With DFT (r2SCAN), we obtain for Rh5Pt4 (I4/mmm) an electronic density of states near the Fermi level (within about 0.2 eV) of 1.685 states/eV per atom.
With DFT (PBEsol), we obtain for Ba2AgB2Se6 (C2/m) a formation energy from the elements of -0.80 eV atom⁻¹.
With hybrid DFT (HSE06), we obtain for MoRuCo (P21/m) an electronic density of states near the Fermi level (within about 0.2 eV) of 0.670 states/eV per atom.
Calculations on TiNbO4 (I-4m2) (+6.75% [100]/[001] shear strain) with DFT (r2SCAN) yield an electronic density of states near the Fermi level (within about 0.2 eV) of 0.348 states/eV per atom, a near-E_F spin polarization of 77.02 %, a largest local spin magnetic moment μ_spin of 0.527 μB, an E(ε) − E(0) of 2.693 meV atom⁻¹ and a τ of 1.811 GPa.
With DFT (LDA), we obtain for Ge3Si3C2 (Pmm2) (-3.6% uniaxial strain along [001]) a R at 589 nm of 37.83 %, a 589 nm refractive index of 4.099, a k (589 nm) of 0.609, a 193 nm refractive index of 1.228 and a k (193 nm) of 2.867.
With DFT (LDA), we obtain for W2Ru5Pt (Amm2) a mean atomic volume of 13.8 Å³ per atom.
Calculations on ordered Sn2.5Si1.5Pb (Imm2) (lattice fixed to that of Sn5Ge2Si3) with DFT (PBEsol) yield an electronic density of states near the Fermi level (within about 0.2 eV) of 0.178 states/eV per atom.
Calculations on La4RhLi3 (Pmm2) with HSEsol yield a calculated electronic band gap of 0.00 eV.
With DFT (LDA), we obtain for Rh2Al3 (Fddd) an electronic density of states near the Fermi level (within about 0.2 eV) of 0.261 states/eV per atom.
Calculations on Co6PdNi (Pmm2) with PBEsol+DMFT yield a calculated electronic band gap of 0.00 eV.
Calculations on CsMnBr3 (P63/mmc) (biaxial ε_∥ = -2%, (0001) plane) with PBEsol+U (remark: not the ground state; doubtful) yield an orientationally averaged effective hole mass (harmonic average) of 0.853 m₀.
With HSE06+D3, we obtain for ZrS3 (Cmcm) a conduction-band effective mass of 0.69 m₀.